Calculated properties

## Si–H bond cleavage in the silicon cluster model SiH2(SiH3)-H by HF2⁻ in aqueous solution, with 3 extra explicit water molecules and 1 M etchant, via an associative route
DLPNO-CCSD(T)/CBS//B3LYP-D4 plus ωB97M-V/SMD solvation results
remark: this method missed its lab check
Gibbs free energy of the reactant complex relative to the separated reactants at 25 °C: 32.0 kJ/mol
Gibbs activation energy ΔG‡ of TS1 measured from the separate reactants (2 H transfers with formation of the Si-F bond, 25 °C): 78.9 kJ/mol
free energy ΔG of the reaction intermediate referenced to infinitely separated reactants (adduct, 25 °C): 71.5 kJ/mol
G_rel of the second TS (Si–H bond rupture with H transfer, 25 °C, zero at the isolated reactants): 81.5 kJ/mol
Gibbs free energy of the product complex relative to the separated reactants at 25 °C: -51.4 kJ/mol

## α-Al2O3 (space group R-3c, no. 167), Ga(Al) defect, charge -1, spin 1/2, about C3 symmetry, nucleus: O with 4 Al at 1.82 to 2.03 Å, 4.2 Å from the atom with the most spin, mean of 3 alike
r2SCAN on HSE06 geometries results
remark: this charge is never the stable one; the sign means little, as η is near 1
quadrupolar coupling constant χ of oxygen-17: 2.05 MHz

## (2×1) Si(100) with H on every dimer atom, one each, etch step (*Ge)2(*SiH)SiF + HF(g) + H2O(g) → (*Ge)2SiF2 + *SiH2 + H2O(g) (HF breaking the Si-Si dimer bond, with H2O as the proton's relay; Ge in place of two of the site's Si neighbours), surface area of 1.18 nm² per cell
rev-vdW-DF2//r2SCAN+rVV10 results
remark: not checked against measurements
joint adsorption energy of both molecules prior to reaction, with negative values for bound states: -0.74 eV
ΔE_rxn (separated reactants → separated products): -1.43 eV
reaction energy from the separated reactants to the adsorbed products, before desorption: -1.62 eV
E_des(product): 0.20 eV

## layered hexagonal (held flat) GaN with Zn on 16.7% of the cation sites and Ti on 16.7% of the cation sites, stress-free, one quasi-random Ga32Zn8Ti8N48 cell
HSE06 on r2SCAN+rVV10 geometries results
remark: not checked against measurements
relative energy with respect to the wurtzite phase: 312.4 meV per formula unit

## Co(11-24) surface (space group P63/mmc, no. 194), miscut from (0001), without reconstruction
RPBE on rescaled PBEsol geometries results
remark: not checked against measurements
work function Φ: 4.1 eV
experimental value: Co (phase not stated): work function 5 eV (typical literature value)

## O-vacancy defect near the interface of an amorphous ZrO2 film on amorphous SiO2, 3.1 Å from interface 1 in a-SiO2, coordinated by 2 Si
HISS results
remark: one site in one model; shallow levels aren't counted
lowest-formation-energy charge state with the Fermi level at the valence band edge of amorphous ZrO2: 2 e
q(EF = E_CBM), a-ZrO2: 0.00 e

## wurtzite AlN co-doped with Mg (25% of cation sites) and Ta (12.5% of cation sites), (0001) film, 0% biaxial strain, one Al30Mg12Ta6N48 SQS, lowest-barrier unconstrained switching path found, 48 f.u.
DFT-PBEsol results
remark: not checked against measurements
ferroelectric switching barrier: 59.5 meV per formula unit

## non-crystalline HfO2 with 6.7 surface OH groups per square nanometer, reaction O-H* + HfI4 → O-HfI3* + HI at a full inhibitor layer of bis(dimethylamino)dimethylsilane (bound by SiMe2(NMe2)2 + H* → SiC4H12N* + C2H7N; 1.7 per nm²), less one molecule per cell,, supercell area 1.19 nm², p_gas = 10 Pa
transition-state theory on rev-vdW-DF2//r2SCAN+rVV10 results
remark: not checked against measurements; from a constrained structure, not a true saddle; one patch of a glass that a learned potential made; other bonds change too; the top may be a constrained point on the way into the layer; with estimated vibrations
log kb (base 10, backward reaction, s⁻¹) at 250 °C: 2.0

## H_i at the SiO2/GaN interface for both polarities of GaN, in amorphous SiO2, 0.1 Å from interface 2 with N-face GaN(000-1), bonded to 1 N in charge state +1 and to 1 Si in charge state -1
HISS results
remark: one site in one model; the same calculation in HSE06 missed its lab check
trap energy ET − EV for the +1/-1 transition, with respect to the GaN valence band: 3.76 eV

## monolayer MoS2, after adsorbing 0.7 O per nm², reaction H2O(g) → O(surface) + H2(g), 1.40 nm² cell
RPBE//r2SCAN+rVV10 results
remark: not checked against measurements
mean differential reaction energy over the range from zero to this coverage: 2.10 eV

## gas-phase reaction AsH2(hmds) → AsH2 + hmds, hmds: bis(trimethylsilyl)amido
ωB97M-V//PBE0-D3(BJ) results
remark: not checked against measurements
BDE_298: 285.1 kJ/mol
ΔrG (298 K, 1 bar): 227 kJ/mol
ΔrG (500 K, 1 bar): 189 kJ/mol
ΔrG (700 K, 1 bar): 151 kJ/mol

## clean Cu(111) surface, surface Cu atom (bonded to 9 Cu, and to Cl of the adsorbate; level with the adsorbate-free surface's top heavy atom; one of 9 alike) beside reacted SbCl3 (split into Sb (on Cu) and 3 × Cl (on Cu)), at a coverage of 1.14/nm²
RPBE ΔSCF on r2SCAN+rVV10 geometries results
remark: its lab check passed, but had no case like this; other products may be lower
Cu 2p3/2 core-level binding energy (CLBE, Fermi-level reference, aligned to one measured peak): 932.65 eV
ΔBE(Cu 2p3/2) vs. the substrate peak: -0.16 eV